Simulation summary

Q: What does DFT-PBEsol give for tetragonal Pd2FeAu (space group #123) (remark: doubtful)?
A: The Fermi-surface average of v_F is 4.637 10⁵ m/s.

Q: What does hybrid DFT (HSE06) give for rhombohedral BaPdO3 (space group #148)?
A: The E_f is -1.29 eV per atom.

Task: estimate the WC result for hexagonal YPt2Al (space group #194) (remark: doubtful: it includes the strain energy of another functional's geometry).
Answer: E_f -1.18 eV per atom

Task: estimate the hybrid DFT (HSE06) result for tetragonal zirconium germanate (ZrGeO4) (space group #141) (+1% biaxial (001) strain at constant perpendicular cell length).
Answer: calculated E_g^dir 6.206 eV

Q: What does rev-vdW-DF2 give for monoclinic Li3PSe3S (space group #8)?
A: The lowest Γ-point phonon frequency excluding acoustic modes (imaginary reported as negative) is 53.70 1/cm.

Experimentally, unstrained La2Si2O7 (phase not stated) has a refractive index of 1.762 (at 589 nm, greatest principal value).
Task: estimate the r2SCAN+D3(BJ)-ATM result for monoclinic lanthanum disilicate (La2Si2O7) (space group #12) (lattice parameters set to La2Ti2O7 values).
Answer: lowest Γ-point phonon frequency excluding acoustic modes (imaginary reported as negative) 56.38 1/cm, average electronic part of the relative permittivity 3.130 and directionally averaged long-wavelength refractive index 1.769

Q: What does DFT (LDA) give for rhombohedral Al2NP (space group #160) (at p = 7.5 GPa)?
A: The V/N is 13.8 Å³ per atom.

Task: estimate the DFT-PBEsol result for monoclinic Ga3AlAsSb2P (space group #6).
Answer: bulk modulus B_0 63 GPa

Task: estimate the DFT-PBEsol result for tetragonal Ba2AgCuTe2F2 (space group #115) (remark: without LO-TO splitting).
Answer: highest Γ-point phonon frequency 241 1/cm

Task: estimate the hybrid DFT (HSE06) result for monoclinic YAgS2 (space group #10).
Answer: E_f -1.55 eV per atom

Q: What does DFT (LDA) give for rhombohedral Ir2NiPt2 (space group #166)?
A: The magnetic moment per atom is 0.10 μB per atom.

Task: estimate the DFT (r2SCAN) result for stannite-type CuMn2InSe4 (space group #121) (-2.25% biaxial (001) strain at constant perpendicular cell length).
Answer: calculated E_g^dir 1.338 eV

Task: estimate the hybrid DFT (HSE06) result for Al2PSb (space group R3m) (+1.5% uniaxial strain along [0001]).
Answer: calculated E_g^dir 1.231 eV, energy difference ΔE with respect to the unstrained lattice 2.186 meV per atom and uniaxial stress (+ tensile, − compressive) 1.895 GPa

Q: What does SCAN give for hexagonal TiBiS2 (space group #187) (sheared by +1.8% between the [11-20] and [0001] axes)?
A: The DOS near E_F (about ±0.2 eV) is 0.275 states/eV per atom, the degree of spin polarisation around E_F is 7.77 % and the largest atomic spin magnetic moment is 0.697 μB.

Q: What does DFT (r2SCAN) give for Ti4In3 (space group P6/mmm) (remark: without LO-TO splitting)?
A: The highest Γ-point phonon frequency is 289 1/cm.

Q: What does DFT-PBEsol give for monoclinic Ba2SrCu6Ga3 (space group #12) (remark: doubtful)?
A: The DOS near E_F (about ±0.4 eV) is 0.564 states/eV per atom.